elementary step CHOH* + * → HCO* + H* on Ru(10-11); optB88-vdW//rev-vdW-DF2 (remark: the same calculation in rev-vdW-DF2 missed its lab check); activation barrier from the adsorbed reactant 0.67 eV
CH3 adsorbed on OH-terminated amorphous SiO2 (4.1 OH nm⁻²), intact molecule, surface coverage 0.69 nm^-2; ωB97M-V//r2SCAN+rVV10 (remark: the same calculation in r2SCAN+rVV10 missed its lab check; one small patch, and a learned potential made the glass; the surface is metastable, as it has a lower form); adsorption energy (negative if bound) -0.14 eV
initially unpassivated NiAl(110) with fluorine adsorbed to an areal density of 1.1 atoms/nm², A = 0.92 nm² per surface cell; r2SCAN+rVV10 (remark: from a provisional projection); mean ICOHP of the intact back bonds to Ni before the modification (surface Al bonded to 1 F of the added atoms) -1.42 eV; mean ICOHP of the intact back bonds to Ni after the modification (surface Al bonded to 1 F of the added atoms) -1.27 eV
Cl-covered Pt(110) at a coverage of 9.2 Cl atoms/nm², starting from the clean surface, removal of one surface atom as PtCl4(g), A = 0.87 nm² per surface cell; rev-vdW-DF2//r2SCAN+rVV10 (remark: not checked against measurements; an upper bound); removal energy (at the easiest site found, with any ligands taken from the surface) 4.27 eV